KDP-type monoammonium arsenate
functional: HSEsol
remark: of the electrons alone, at long wavelengths
optical index n: 1.54
birefringence Δn: 0.0801
experiment: refractive index = 1.5754 (at 300 nm, along c)

FeSi-type rhenium monosilicide
functional: MACE-MPA-0 (a learned potential that was trained on PBE), at its own relaxed structure and not DFT's
ΔEf: -0.32 eV atom⁻¹
experiment: formation enthalpy = -52.718 kJ/mol